clean tungsten (110) surface, WOCl4 adsorbed, 1.13 nm² surface unit cell by transition-state theory on r²SCAN+rVV10 (remark: the adsorbed molecule has a nearly broken bond) → Arrhenius activation energy of molecular desorption at 250 °C 5.18 eV, log₁₀ of the Arrhenius prefactor for desorption of the intact molecule, in s⁻¹, at 250 °C 18.2, decadic logarithm of the molecular desorption rate constant in s⁻¹ at 150 °C -43.6, decadic logarithm of the molecular desorption rate constant in s⁻¹ at 250 °C -31.8, decadic logarithm of the molecular desorption rate constant in s⁻¹ at 350 °C -23.8, decadic logarithm of the molecular desorption rate constant in s⁻¹ at 450 °C -18.0
OH-terminated amorphous SiO2 (4.1 OH nm⁻²), (cyclopentadienyl)trimethoxohafnium adsorbed on a full inhibitor layer of (dimethylamino)trimethylsilane (bound by SiMe3(NMe2) + H* → SiC3H9* + C2H7N; 2.8 per nm²), less one molecule per cell,, 1.45 nm² surface unit cell by transition-state theory on optB88-vdW//r²SCAN+rVV10 (remark: not checked against measurements; one patch of a glass that a learned potential made; the slab has a lower form; with estimated vibrations) → Arrhenius activation energy of molecular desorption at 250 °C 0.87 eV, decadic logarithm of the molecular desorption rate constant in s⁻¹ at 150 °C 8.0, decadic logarithm of the molecular desorption rate constant in s⁻¹ at 250 °C 10.0, decadic logarithm of the molecular desorption rate constant in s⁻¹ at 350 °C 11.3
amorphous Al2O3 with 7.2 OH per nm², MoCl5 adsorbed on a full inhibitor layer of butylsilane (bound by SiH3(nBu) + H* → SiC4H11* + H2; 2.7 per nm²), 1.11 nm² cell by transition-state theory on HSE06-D3(BJ)//r²SCAN+rVV10 (remark: not checked against measurements; one patch of a glass that a learned potential made; the slab has a lower form; with estimated vibrations) → Arrhenius activation energy of molecular desorption at 400 °C 1.17 eV, decadic logarithm of the molecular desorption rate constant in s⁻¹ at 250 °C 7.3, decadic logarithm of the molecular desorption rate constant in s⁻¹ at 400 °C 9.8, decadic logarithm of the molecular desorption rate constant in s⁻¹ at 550 °C 11.4
amorphous Si3N4 with surface densities of 4.3 NH2 and 4.3 NH per nm², 1,2,4-triazole adsorbed, 1.16 nm² surface unit cell by transition-state theory on r²SCAN+rVV10 (remark: not checked against measurements; one patch of a glass that a learned potential made; the slab has a lower form) → Arrhenius activation energy of molecular desorption at 250 °C 0.98 eV, log₁₀ of the Arrhenius prefactor for desorption of the intact molecule, in s⁻¹, at 250 °C 17.2, decadic logarithm of the molecular desorption rate constant in s⁻¹ at 150 °C 5.4, decadic logarithm of the molecular desorption rate constant in s⁻¹ at 250 °C 7.7, decadic logarithm of the molecular desorption rate constant in s⁻¹ at 350 °C 9.2, decadic logarithm of the molecular desorption rate constant in s⁻¹ at 450 °C 10.3
clean ruthenium (0001) surface, MoCl5 adsorbed on a full inhibitor layer of (dimethylamino)trimethylsilane (bound by SiMe3(NMe2) → SiC5H14N* + ½ H2; 1.9 per nm²), less one molecule per cell,, 1.57 nm² surface unit cell by transition-state theory on rev-vdW-DF2//r²SCAN+rVV10 (remark: not checked against measurements; with estimated vibrations) → Arrhenius activation energy of molecular desorption at 400 °C 5.30 eV, decadic logarithm of the molecular desorption rate constant in s⁻¹ at 250 °C -32.5, decadic logarithm of the molecular desorption rate constant in s⁻¹ at 400 °C -21.1, decadic logarithm of the molecular desorption rate constant in s⁻¹ at 550 °C -13.9
amorphous HfO2 with 6.7 OH per nm², tetrakis(dimethylamido)hafnium adsorbed on a full inhibitor layer of 1,2,4-triazole (bound by triazole + OH* → C2H2N3* + H2O; 4.2 per nm²), 1.19 nm² cell by transition-state theory on rev-vdW-DF2//r²SCAN+rVV10 (remark: not checked against measurements; one patch of a glass that a learned potential made; with estimated vibrations) → Arrhenius activation energy of molecular desorption at 250 °C 1.09 eV, decadic logarithm of the molecular desorption rate constant in s⁻¹ at 150 °C 9.1, decadic logarithm of the molecular desorption rate constant in s⁻¹ at 250 °C 11.6
clean molybdenum (110) surface, bis(ethylcyclopentadienyl)ruthenium adsorbed on a full inhibitor layer of acetic acid (bound by AcOH → C2H3O* + O* + ½ H2; 3.9 per nm²), 1.54 nm² surface unit cell by transition-state theory on optB88-vdW//r²SCAN+rVV10 (remark: not checked against measurements; with estimated vibrations) → Arrhenius activation energy of molecular desorption at 250 °C 1.07 eV, decadic logarithm of the molecular desorption rate constant in s⁻¹ at 150 °C 5.4, decadic logarithm of the molecular desorption rate constant in s⁻¹ at 250 °C 7.9, decadic logarithm of the molecular desorption rate constant in s⁻¹ at 350 °C 9.5